Calculated properties

An O atom (neighbours Ga at 1.89 Å (which has 4 O), In at 2.25 Å (5 O), In at 2.29 Å (5 O), In at 2.36 Å (5 O); 2.66 Å from the defect) at an O vacancy (charge +2; the missing O was bonded to 1 In, 1 Ga and 1 Zn; nearest metals In at 2.2 Å, Zn at 2.7 Å, Ga at 2.8 Å, Zn at 3.0 Å and Zn at 3.2 Å) in low-density non-crystalline InGaZnO4 (mass density 5.24 g/cm³) (1 eV broadening, energies calibrated against the measured ZnO peak) was studied in LAK with a full core hole on r2SCAN geometries (remark: not checked against measurements; a learned potential made the glass), where its cross section at the 1st of 4 maxima in the O K-edge NEXAFS spectrum equals 0.89 Mb, its cross section at the 2nd of 4 maxima in the O K-edge NEXAFS equals 0.68 Mb, its oxygen K-edge X-ray absorption cross section at peak 3 of 4 equals 0.68 Mb and its σ_abs at the 4th of 4 O K-edge maxima equals 0.46 Mb.